Calculated properties

When the loss of Br⁻ from SnClBr₃ on gas-phase electron attachment to leave neutral SnClBr₂ is calculated with r2SCAN-D4//ωB97X-D3(BJ) (remark: not checked against measurements), the thermodynamic threshold energy at 0 K is -0.41 eV.

We ran r2SCAN meta-GGA on an O atom (bonded to 1 In and 2 Zn; to 1 In and 3 Zn without the defect; 1.69 Å from the defect) at interstitial H (charge -1; as a hydroxyl; nearest metals Ga at 2.4 Å, In at 2.5 Å, Zn at 2.7 Å, In at 2.9 Å and In at 3.0 Å) in amorphous InGaZnO4 of low density (4.75 g/cm³) (remark: not checked against measurements; a learned potential made the glass; metals trap two of the electrons, and in HSE06 such forms are almost never as stable as charge +1; without the cell's charged background, about 0.2 eV higher per unit of positive charge; with the core hole its sign may differ) and found that its initial-state O 1s binding energy relative to the average for oxygen in the defect-free film is -0.65 eV and its O 1s BE shift (initial state only, same atom, defective minus pristine) is -1.05 eV.